Simulation summary

compound & symmetry & system & method & remark & result & experiment \\
\hline
rock-salt YN & Fm-3m & - & r2SCAN meta-GGA & - & energy above hull 0.0 meV/atom; cohesive energy 6.41 eV/atom; density 5.83 g/cm³ & cohesive energy = 1197 kJ/mol (heats of formation), density = 5.9 g/cm³ (cubic, theoretical (fully dense) density) \\
tausonite (TiSrO3) & - & Ni substituting for Ti (Ni_Ti) & HSE06 hybrid DFT & further charges may be stable; The perfect crystal gains by a distortion that a defect or a carrier set off in another calculation, so it is probably unstable at 0 K, and these numbers are for the undistorted form & zero phonon line (electron capture at charge -1) 2.44 eV; relaxation energy (electron capture at charge -1) 1.17 eV; mean phonon energy (electron capture at charge -1) 86 meV; lower bound on the Huang Rhys factor (electron capture at charge -1) 13.6; classical barrier to nonradiative capture (electron capture at charge -1) 0.35 eV; emission peak if radiative (electron capture at charge -1) 1.27 eV & - \\
Ca3WO6 & R-3 & (21-34) surface, ending in Ca over CaO3 & r2SCAN meta-GGA & - & theoretical gap at face 2.66 eV & - \\
TaBa2O4 & I4/mmm & (101) surface, half a plane of O termination above Ba & r2SCAN meta-GGA & - & tensile surface stress averaged over directions 1.6 N/m & - \\
AlYSi2 & P-3m1 & (0001) surface, Al termination above Si & r2SCAN meta-GGA & - & outer atoms move out from slab middle (Al) -0.16 Å & - \\
double perovskite NbGdBa2O6 & I4/m & (110) surface, O termination above 2 Ba, from the bulk band edges & r2SCAN meta-GGA & - & electron affinity 0.62 eV & - \\
Mg2SeS & R-3m & interstitial Mg & r2SCAN with HSE06 band edges & further charges may be stable & transition level above valence band (+2/+1) 2.70 eV; transition level below conduction band (+2/+1) 0.19 eV & - \\
Ga2MgSiN4 & I-42m & Al substituting for Mg (Al_Mg), under the most favorable growth conditions for the defect & r2SCAN with HSE06 band edges & - & formation energy with Fermi level in mid gap -0.54 eV & - \\
ZrHfO4 & Pc & W–Y complex (W_Hf–Y_Hf), chemically ordered alloy & r2SCAN meta-GGA & some electrons of W_Hf–Y_Hf(-4) may be the host's own; some electrons of W_Hf–Y_Hf(-5) may be the host's own; W_Hf–Y_Hf(-5) may not be converged & transition level above valence band (-4/-5) 4.60 eV & - \\
ScPSe3S & P-1 & F substituting for S (F_S), under the most favorable growth conditions for the defect & r2SCAN+rVV10 with HSE06 band edges & - & formation energy with Fermi level in mid gap 1.40 eV & - \\
GaN & - & Li–Li complex (Li_Ga–Li_Ga) & r2SCAN meta-GGA & the host may rearrange around Li_Ga–Li_Ga(-1) & transition level above valence band (-1/-3) 0.89 eV & - \\
4H hexagonal Ag & - & isolated Sn solute atom & r2SCAN meta-GGA & it replaces Ag & heat of solution from its element 0.04 eV; heat of solution at saturation 0.04 eV; change of volume 5.7 Å³ per solute atom & - \\